Relaxed structures from a DFT study of SiCl2 adsorbed on bare monoclinic ZrO2(-111)

They can include metastable forms and reference structures, such as a clean host or a free molecule. Learned potentials proposed many of the starting structures, and made any amorphous part.

A slab (Cl2O72SiZr36), relaxed in r2SCAN+rVV10 with the first 36 atoms held:
111
Lattice="11.9703 0 0 -4.9808 11.1149 0 0 0 30" pbc="T T F"
O 8.003 3.232 5
O 2.352 6.937 5
O -3.298 10.642 5
O 10.682 0.442 5.446
O 5.032 4.147 5.446
O -0.619 7.852 5.446
O 4.436 0.532 5.537
O -1.214 4.237 5.537
O 5.106 7.942 5.537
O 8.232 0.659 5.926
Zr 9.528 2.347 5.899
O 2.582 4.364 5.926
Zr 3.877 6.052 5.899
O -3.069 8.069 5.926
Zr -1.773 9.757 5.899
O 1.8 2.027 6.142
O 8.12 5.732 6.142
O 2.47 9.437 6.142
Zr 3.832 2.599 6.155
Zr -1.819 6.304 6.155
Zr 4.501 10.009 6.155
Zr 6.307 0.128 6.431
Zr 0.589 0.353 6.428
Zr 0.657 3.833 6.431
Zr 6.909 4.058 6.428
Zr 6.976 7.538 6.431
Zr 1.258 7.763 6.428
O 5.876 2.143 6.948
O 0.226 5.848 6.948
O 6.546 9.553 6.948
O -0.562 2.257 7.149
O 5.758 5.962 7.149
O 0.108 9.667 7.149
O 8.593 3.098 7.498
O 2.943 6.803 7.498
O -2.708 10.508 7.498
O 3.781 2.971 8.135
O -1.879 6.658 8.147
O 4.448 10.391 8.13
O 6.695 0.223 8.51
O 1.046 3.919 8.515
O 7.367 7.621 8.509
O 0.238 0.305 8.714
O 6.567 4.022 8.728
O 0.912 7.718 8.742
Zr 5.534 2.066 9.043
Zr -0.112 5.781 9.049
Zr 6.219 9.48 9.057
O 4.247 0.475 9.192
O -1.39 4.171 9.209
O 4.912 7.89 9.166
Zr -0.279 2.279 9.313
Zr 6.045 6.01 9.28
Zr 0.388 9.717 9.296
Zr 8.619 3.628 9.498
Zr 2.966 7.326 9.516
Zr -2.709 10.988 9.502
O 9.751 1.733 9.645
O 4.096 5.439 9.616
O -1.549 9.128 9.599
Zr 8.453 0.128 9.745
Zr 2.806 3.856 9.745
Zr -2.858 7.555 9.785
O 1.808 1.889 10.055
O 8.091 5.61 10.085
O 2.447 9.313 10.068
O 7.307 2.009 10.285
O 1.644 5.686 10.302
O -3.99 9.382 10.28
O 4.575 2.952 10.658
O -1.084 6.633 10.691
O 5.191 10.326 10.651
O 6.084 6.606 11.289
O 0.441 10.25 11.323
O -0.181 2.859 11.362
O 8.971 3.687 11.636
O 3.256 7.352 11.645
O -2.313 11.077 11.619
O 2.472 3.744 11.848
O 8.107 0.079 11.865
O -3.179 7.507 11.889
Zr 1.579 1.707 12.22
Zr 7.676 2.101 12.348
Zr 7.763 5.624 12.368
Zr 2.044 5.749 12.38
Zr 2.101 9.248 12.36
Zr -3.598 9.569 12.46
Zr 4.543 3.342 12.629
O 6.573 3.93 12.582
O 0.903 7.547 12.643
Zr 5.131 10.75 12.633
Zr -1.119 7.034 12.665
Zr -1.26 3.576 12.839
O 5.81 1.578 12.933
Zr 5.133 7.326 12.881
O 6.445 9.112 12.87
O 0.164 5.145 13.012
Zr -0.495 10.956 12.953
O 9.562 1.758 13.23
O 3.934 5.391 13.243
O -1.59 9.039 13.198
O 3.378 1.795 13.312
O -2.325 5.452 13.343
O 3.977 9.157 13.332
O 6.665 6.457 13.787
O 1.053 10.076 13.814
O 0.301 2.283 13.941
O -3.474 11.098 14.026
Si 0.604 0.99 14.881
Cl 10.816 0.004 15.404
Cl 1.459 1.549 16.631

A slab (Cl2O72SiZr36), relaxed in r2SCAN+rVV10 with the first 36 atoms held:
111
Lattice="11.9703 0 0 -4.9808 11.1149 0 0 0 30" pbc="T T F"
O 8.003 3.232 5
O 2.352 6.937 5
O -3.298 10.642 5
O 10.682 0.442 5.446
O 5.032 4.147 5.446
O -0.619 7.852 5.446
O 4.436 0.532 5.537
O -1.214 4.237 5.537
O 5.106 7.942 5.537
O 8.232 0.659 5.926
Zr 9.528 2.347 5.899
O 2.582 4.364 5.926
Zr 3.877 6.052 5.899
O -3.069 8.069 5.926
Zr -1.773 9.757 5.899
O 1.8 2.027 6.142
O 8.12 5.732 6.142
O 2.47 9.437 6.142
Zr 3.832 2.599 6.155
Zr -1.819 6.304 6.155
Zr 4.501 10.009 6.155
Zr 6.307 0.128 6.431
Zr 0.589 0.353 6.428
Zr 0.657 3.833 6.431
Zr 6.909 4.058 6.428
Zr 6.976 7.538 6.431
Zr 1.258 7.763 6.428
O 5.876 2.143 6.948
O 0.226 5.848 6.948
O 6.546 9.553 6.948
O -0.562 2.257 7.149
O 5.758 5.962 7.149
O 0.108 9.667 7.149
O 8.593 3.098 7.498
O 2.943 6.803 7.498
O -2.708 10.508 7.498
O 3.769 2.958 8.14
O -1.88 6.653 8.132
O 4.443 10.365 8.142
O 6.696 0.206 8.514
O 1.042 3.905 8.515
O 7.359 7.631 8.506
O 0.247 0.315 8.732
O 6.563 4.006 8.735
O 0.914 7.716 8.738
Zr 5.533 2.072 9.049
Zr -0.091 5.768 9.067
Zr 6.202 9.477 9.052
O 4.259 0.471 9.213
O -1.397 4.172 9.231
O 4.914 7.887 9.214
Zr -0.288 2.296 9.302
Zr 6.049 6.003 9.278
Zr 0.399 9.696 9.291
Zr 8.612 3.598 9.501
Zr 2.954 7.288 9.545
Zr -2.68 11.006 9.486
O 9.731 1.718 9.589
O 4.107 5.431 9.601
O -1.567 9.145 9.576
Zr -2.853 7.551 9.742
Zr 8.448 0.117 9.764
Zr 2.8 3.873 9.77
O 1.788 1.889 10.082
O 8.11 5.59 10.059
O 2.454 9.287 10.089
O 7.295 1.968 10.303
O 1.656 5.681 10.289
O -4.004 9.412 10.287
O -1.082 6.703 10.631
O 4.564 2.948 10.664
O 5.251 10.374 10.678
O 6.105 6.564 11.28
O 0.402 10.151 11.328
O -0.258 2.745 11.358
O 8.933 3.611 11.641
O -2.395 11.073 11.629
O 3.229 7.325 11.714
O -3.199 7.498 11.837
O 8.111 0.029 11.868
O 2.449 3.745 11.866
Zr 1.542 1.777 12.24
Zr 7.747 5.564 12.33
Zr 7.681 2.033 12.386
Zr 2.117 9.199 12.377
Zr -3.619 9.493 12.382
Zr 2.027 5.727 12.548
Zr 4.544 3.315 12.644
O 6.584 3.86 12.6
Zr -1.133 7.04 12.593
O 0.249 0.234 12.725
O 0.871 7.483 12.691
Zr 5.19 10.714 12.665
Zr -1.305 3.609 12.848
O 5.785 1.523 12.936
Zr 5.146 7.245 12.892
O 6.447 8.982 12.897
Zr -0.499 10.931 12.937
O 4.134 5.32 13.121
O -2.292 5.451 13.219
O 3.308 1.737 13.338
O 9.567 1.659 13.289
O -1.768 9.137 13.294
O 3.996 9.157 13.352
O 6.716 6.391 13.774
O 1.019 10.024 13.808
O 0.512 2.821 13.871
O 1.754 5.136 14.505
Si 0.967 3.868 15.027
Cl -0.925 4.383 15.76
Cl 1.967 2.917 16.517

A slab (Cl2O72SiZr36), relaxed in r2SCAN+rVV10 with the first 36 atoms held:
111
Lattice="11.9703 0 0 -4.9808 11.1149 0 0 0 30" pbc="T T F"
O 8.003 3.232 5
O 2.352 6.937 5
O -3.298 10.642 5
O 10.682 0.442 5.446
O 5.032 4.147 5.446
O -0.619 7.852 5.446
O 4.436 0.532 5.537
O -1.214 4.237 5.537
O 5.106 7.942 5.537
O 8.232 0.659 5.926
Zr 9.528 2.347 5.899
O 2.582 4.364 5.926
Zr 3.877 6.052 5.899
O -3.069 8.069 5.926
Zr -1.773 9.757 5.899
O 1.8 2.027 6.142
O 8.12 5.732 6.142
O 2.47 9.437 6.142
Zr 3.832 2.599 6.155
Zr -1.819 6.304 6.155
Zr 4.501 10.009 6.155
Zr 6.307 0.128 6.431
Zr 0.589 0.353 6.428
Zr 0.657 3.833 6.431
Zr 6.909 4.058 6.428
Zr 6.976 7.538 6.431
Zr 1.258 7.763 6.428
O 5.876 2.143 6.948
O 0.226 5.848 6.948
O 6.546 9.553 6.948
O -0.562 2.257 7.149
O 5.758 5.962 7.149
O 0.108 9.667 7.149
O 8.593 3.098 7.498
O 2.943 6.803 7.498
O -2.708 10.508 7.498
O 3.763 2.992 8.132
O -1.866 6.684 8.127
O 4.452 10.38 8.141
O 6.702 0.193 8.509
O 1.057 3.925 8.517
O 7.359 7.629 8.509
O 0.263 0.335 8.746
O 6.554 4.015 8.709
O 0.923 7.717 8.741
Zr -0.115 5.763 9.042
Zr 6.21 9.491 9.04
O 4.246 0.467 9.141
Zr 5.545 2.071 9.053
O -1.409 4.182 9.164
O 4.925 7.887 9.21
Zr -0.278 2.328 9.299
Zr 6.045 5.99 9.327
Zr 0.4 9.7 9.278
Zr 8.579 3.598 9.501
Zr 2.979 7.308 9.511
Zr -2.671 11.049 9.508
O 9.765 1.73 9.628
O 4.103 5.438 9.633
O -1.552 9.141 9.61
Zr -2.851 7.561 9.723
Zr 8.447 0.154 9.765
Zr 2.836 3.833 9.789
O 8.123 5.616 10.049
O 1.779 1.935 10.147
O 2.48 9.292 10.097
O 7.319 1.974 10.254
O 1.639 5.691 10.31
O -4.012 9.399 10.283
O 4.497 2.859 10.619
O -1.126 6.621 10.648
O 5.252 10.357 10.681
O -0.207 2.938 11.33
O 0.452 10.289 11.277
O 6.124 6.617 11.363
O 8.995 3.683 11.604
O -2.365 11.009 11.602
O 3.377 7.291 11.697
O -3.202 7.479 11.846
O 8.133 0.122 11.868
O 2.626 3.924 12.042
Zr 7.841 5.427 12.227
Zr 2.136 9.323 12.348
Zr -3.586 9.494 12.339
Zr 1.406 1.882 12.395
Zr 7.704 2.178 12.422
Zr 1.881 5.874 12.39
O 0.841 7.676 12.381
O 0.251 0.203 12.6
Zr -1.181 7.07 12.607
Zr 5.198 10.833 12.63
Zr 4.513 3.081 12.705
O 5.811 1.527 12.818
Zr -1.215 3.587 12.946
Zr 5.145 7.47 12.879
Zr -0.526 10.912 12.887
O 0.088 5.345 12.978
O 6.5 8.961 13.024
O 9.699 1.694 13.2
O 3.28 1.581 13.348
O -2.32 5.51 13.3
O -1.734 9.088 13.261
O 4.028 9.267 13.294
O 0.362 2.723 13.816
O 1.024 10.054 13.787
O 7.658 3.769 13.921
O 6.496 6.056 13.859
O 5.044 3.932 14.435
Cl 3.284 6.362 14.483
Si 6.474 4.606 14.669
Cl 6.886 4.899 16.631

A slab (Cl2O72SiZr36), relaxed in r2SCAN+rVV10 with the first 36 atoms held:
111
Lattice="11.9703 0 0 -4.9808 11.1149 0 0 0 30" pbc="T T F"
O 8.003 3.232 5
O 2.352 6.937 5
O -3.298 10.642 5
O 10.682 0.442 5.446
O 5.032 4.147 5.446
O -0.619 7.852 5.446
O 4.436 0.532 5.537
O -1.214 4.237 5.537
O 5.106 7.942 5.537
O 8.232 0.659 5.926
Zr 9.528 2.347 5.899
O 2.582 4.364 5.926
Zr 3.877 6.052 5.899
O -3.069 8.069 5.926
Zr -1.773 9.757 5.899
O 1.8 2.027 6.142
O 8.12 5.732 6.142
O 2.47 9.437 6.142
Zr 3.832 2.599 6.155
Zr -1.819 6.304 6.155
Zr 4.501 10.009 6.155
Zr 6.307 0.128 6.431
Zr 0.589 0.353 6.428
Zr 0.657 3.833 6.431
Zr 6.909 4.058 6.428
Zr 6.976 7.538 6.431
Zr 1.258 7.763 6.428
O 5.876 2.143 6.948
O 0.226 5.848 6.948
O 6.546 9.553 6.948
O -0.562 2.257 7.149
O 5.758 5.962 7.149
O 0.108 9.667 7.149
O 8.593 3.098 7.498
O 2.943 6.803 7.498
O -2.708 10.508 7.498
O 3.777 2.961 8.136
O -1.872 6.673 8.14
O 4.445 10.391 8.131
O 6.698 0.217 8.513
O 1.046 3.919 8.511
O 7.366 7.624 8.509
O 0.246 0.312 8.735
O 6.561 4.012 8.734
O 0.915 7.72 8.742
Zr 5.545 2.064 9.048
Zr -0.11 5.78 9.047
Zr 6.208 9.489 9.068
O 4.247 0.474 9.194
O -1.401 4.18 9.178
O 4.914 7.879 9.166
Zr -0.285 2.296 9.296
Zr 6.045 6.01 9.281
Zr 0.401 9.716 9.296
Zr 8.613 3.622 9.499
Zr 2.97 7.324 9.52
Zr -2.685 10.989 9.503
O 9.753 1.737 9.638
O 4.092 5.433 9.611
O -1.544 9.132 9.61
Zr 2.809 3.853 9.74
Zr 8.473 0.118 9.775
Zr -2.858 7.548 9.766
O 1.792 1.885 10.068
O 8.092 5.611 10.062
O 2.447 9.311 10.085
O 7.304 1.988 10.296
O 1.644 5.687 10.297
O -3.982 9.384 10.288
O 5.182 10.298 10.645
O 4.561 2.942 10.66
O -1.093 6.625 10.681
O -0.203 2.9 11.327
O 6.069 6.56 11.296
O 0.448 10.27 11.317
O 8.939 3.688 11.621
O 3.26 7.346 11.65
O -2.351 11.068 11.662
O 2.454 3.752 11.845
O 8.149 0.083 11.91
O -3.2 7.49 11.87
O 0.177 0.212 12.202
Zr 1.524 1.768 12.227
Zr 7.66 2.102 12.373
Zr 7.745 5.595 12.36
Zr 2.032 5.759 12.378
Zr 2.116 9.253 12.374
Zr -3.605 9.504 12.429
Zr 4.515 3.333 12.637
O 6.543 3.91 12.579
O 0.902 7.56 12.627
Zr -1.121 7.022 12.654
Zr 5.178 10.703 12.714
Zr -1.28 3.597 12.841
Zr 5.126 7.282 12.904
O 6.44 8.985 12.889
Zr -0.493 10.965 12.939
O 5.774 1.571 12.952
O 0.153 5.174 13.003
O -1.625 9.017 13.163
O 3.319 1.794 13.3
O 9.489 1.857 13.318
O 3.909 5.37 13.255
O -2.336 5.457 13.33
O 3.976 9.13 13.368
O 6.652 6.385 13.794
O 1.031 10.063 13.811
O 0.203 2.305 13.897
Si -0.37 0.94 14.709
Cl -3.386 10.816 14.857
Cl -0.553 1.627 16.666
